Computed values

When the (010) face of kagome-staircase nickel orthovanadate (terminated by half a layer of NiO₂ over NiVO₂, from the bulk band edges) is calculated with HSE06, the electron affinity is 3.41 eV.
When Al vacancy in La3ZnAlS7 (P63) is calculated with HSE06 (remark: further charges may be stable), the (3+/+) thermodynamic transition level above the valence band edge is 0.96 eV, the (3+/+) thermodynamic transition level below the conduction band edge is 2.35 eV, the (+/-) thermodynamic transition level above the valence band edge is 1.39 eV, the (+/-) thermodynamic transition level below the conduction band edge is 1.92 eV, the (-/3-) thermodynamic transition level above the valence band edge is 1.79 eV and the (-/3-) thermodynamic transition level below the conduction band edge is 1.52 eV.
We ran r2SCAN+rVV10 on trigonal EuMn₂O₈ (P3̄m1) and found that its heat of formation is -1.72 eV/atom.
When the (001) face of monoclinic BaCoN₃ (C2/m) (terminated by N over N) is calculated with r2SCAN, the tensile surface stress τ averaged over in-plane directions is -0.1 N/m.
We ran r2SCAN+rVV10 with HSE06 band edges on interstitial H in Cd5TeS4 (I-4m2) and found that its (+/-) thermodynamic transition level above the valence band edge is 1.19 eV and its (+/-) thermodynamic transition level below the conduction band edge is 0.19 eV.
We ran r2SCAN+rVV10 with HSE06 band edges on Pr substituting for Bi in monoclinic BiSbTe₃ (P2/m) (under the most favorable growth conditions for the defect) and found that its energy of formation for net charge 0 with the electron chemical potential at the VBM is 0.60 eV.
We ran HSE06 on S substituting for O paired with W substituting for Hf in monoclinic hafnium oxide (remark: a level of S_O–W_Hf may be missing) and found that its magnetic moment (q = +4) is 0 μB, its magnetic moment (q = +2) is 0 μB, its magnetic moment (q = +1) is 1 μB, its magnetic moment (q = 0) is 2 μB and its magnetic moment (q = -1) is 3 μB.
When the (001) face of tetragonal Sr₂Cu₃O₄Cl₂ (I4/mmm) (terminated by half a layer of Cl over Sr) is calculated with r2SCAN, the Cl surface-atom displacement along the outward normal, referenced to the slab center is -0.27 Å.
We ran HSE06 on interstitial N in orthorhombic Hf₃O₃N₂ (Cmcm) (remark: further charges may be stable) and found that its (3+/+) thermodynamic transition level above the valence band edge is 1.19 eV, its (3+/+) thermodynamic transition level below the conduction band edge is 3.39 eV, its (+/0) thermodynamic transition level above the valence band edge is 1.54 eV, its (+/0) thermodynamic transition level below the conduction band edge is 3.04 eV, its (0/-) thermodynamic transition level above the valence band edge is 1.99 eV and its (0/-) thermodynamic transition level below the conduction band edge is 2.59 eV.
When Zr on La's site in La3AlO6 (Cmc21) (site 8b at 0.19 0.39 0.04) is calculated with r2SCAN with HSE06 band edges, the PL band width W(300 K) for hole capture by the 0 state is 0.67 eV.
When the (001) face of matlockite-type samarium oxychloride (terminated by Cl over Sm, from the bulk band edges) is calculated with HSE06 (remark: 4f levels left out), the electron affinity is 2.05 eV.
When a S vacancy in monoclinic Mg₅CdS₆ (C2/m) (8j site at (0.24, 0.17, 0.25)) is calculated with HSE06 (remark: further charges may be stable), the (2+/0) thermodynamic transition level above the valence band edge is 1.79 eV and the (2+/0) thermodynamic transition level below the conduction band edge is 1.28 eV.
We ran r2SCAN with HSE06 band edges on Hg on Rh's site in HgRh2Se4 (Fd-3m) (in the growth that favours it most) (remark: further charges may be stable) and found that its formation energy with the Fermi level at midgap is 1.45 eV.
When a configurationally random alloy of Bi₂O₁.₈₇₅S₁.₁₂₅ (P2₁/c) is calculated with r2SCAN (remark: The cell didn't keep the structure that is given, since its atoms moved up to 2.2 Å from their sites, so its values are those of a distorted form), the atomic volume is 21.5 A^3/atom.
When As substituting for S in arsenopyrite-type RuSbS is calculated with r2SCAN with HSE06 band edges, the (0/-) thermodynamic transition level above the valence band edge is 0.07 eV and the (0/-) thermodynamic transition level below the conduction band edge is 1.47 eV.
We ran r2SCAN+rVV10 on the (011) face of orthorhombic thallium tetrathiophosphate (Pnma) (terminated by S over Tl) and found that its S surface-atom displacement along the outward normal, referenced to the slab center is -0.07 Å.